Computed values

## 4H-SiC in #186, Ti_i, 4H polytype, charge +2, spin 1, about C3v symmetry, nucleus: C with 4 Si at 1.87 to 2.05 Å and 1 Ti at 2.09 Å, 2.09 Å from the atom with the most spin, mean of 3 alike
PBEsol on HSE06 geometries results
isotropic ¹³C hyperfine coupling a: -2.47 MHz
axial ¹³C hyperfine coupling b (A∥ = a + 2b): -1.48 MHz
net spin on the atom (in its Voronoi cell): 0.099 electrons

## low quartz (SiO2), C_Si-B_Si pair, charge 0, spin 1/2, about C1 symmetry, nucleus: C with 3 O at 1.20 to 1.34 Å, part of the defect, 2.6 Å from the atom with the most spin
PBEsol on HSE06 geometries results
isotropic ¹³C hyperfine coupling a: -1.15 MHz
axial ¹³C hyperfine coupling b (A∥ = a + 2b): 0.80 MHz
net spin on the atom (in its Voronoi cell): 0.000 electrons

## cubic diamond (C), N_i, charge 0, spin 1/2, about C2v symmetry, nucleus: C with 4 C at 1.42 to 1.58 Å, 1.42 Å from the atom with the most spin, mean of 2 alike
DD-PBE0 on HSE06 geometries results
isotropic ¹³C hyperfine coupling a: -24.2 MHz
axial ¹³C hyperfine coupling b (A∥ = a + 2b): -1.43 MHz
net spin on the atom (in its Voronoi cell): -0.001 electrons

## zinc-blende SiGe, C_i, an ordered alloy, charge +1, spin 1/2, about C2v symmetry, nucleus: C with 2 Si at 1.84 Å and 1 Ge at 1.88 Å, part of the defect and with the most spin
r²SCAN on HSE06 geometries results
remark: sensitive to the k-mesh; rough, as it's sensitive to the k-mesh; in a test radical the isotropic part was over 25% off the all-electron value
isotropic ¹³C hyperfine coupling a: 106 MHz
axial ¹³C hyperfine coupling b (A∥ = a + 2b): 50.5 MHz

## alpha-Al2O3 in #167, V_O-C_O pair, charge -1, spin 1/2, about C1 symmetry, nucleus: C with 4 Al at 1.85 to 1.91 Å, part of the defect, 4.03 Å from the atom with the most spin
HSE06 results
isotropic ¹³C hyperfine coupling a: 46.4 MHz
axial ¹³C hyperfine coupling b (A∥ = a + 2b): 18.8 MHz
net spin on the atom (in its Voronoi cell): 0.192 electrons
net s spin on the atom (in its PAW sphere): 0.010 electrons
net p spin on the atom (in its PAW sphere): 0.107 electrons

## Si2N2O in #36, V_O-C_N pair, charge 0, spin 1/2, about C1 symmetry, nucleus: C with 3 Si at 1.81 to 1.84 Å, part of the defect and with the most spin
PBEsol on HSE06 geometries results
isotropic ¹³C hyperfine coupling a: 44.6 MHz
axial ¹³C hyperfine coupling b (A∥ = a + 2b): 59.4 MHz
net spin on the atom (in its Voronoi cell): 0.710 electrons

## beta-Si3N4 in P63/m, interstitial C, charge -1, spin 1/2, about Cs symmetry, nucleus: C with 1 N at 1.47 Å and 3 Si at 1.84 to 1.85 Å, part of the defect, 1.47 Å from the atom with the most spin
PBEsol on HSE06 geometries results
isotropic ¹³C hyperfine coupling a: -16.2 MHz
axial ¹³C hyperfine coupling b (A∥ = a + 2b): -2.98 MHz
net spin on the atom (in its Voronoi cell): 0.041 electrons